Simulation summary

CsNa2H2F [Immm], (010) surface, 9.2 Å film
functional: HISS+SOC
remark: doubtful: it includes the strain energy of another functional's geometry
surface energy: 0.2 J/m2

CuGe2P3 [Cc], (010) surface, 11.3 Å film
functional: r2SCAN+D3(BJ)-ATM
surface energy: 1.0 J/m2

BaMg2FeH8 [P-3m1], (10-10) surface, 7.8 Å film
functional: LDA
surface energy: 0.6 J/m2

Co4Ni5 [I4/mmm], (001) surface, 3.5 Å film
functional: r2SCAN+rVV10
remark: doubtful: it includes the strain energy of another functional's geometry
surface energy: 2.7 J/m2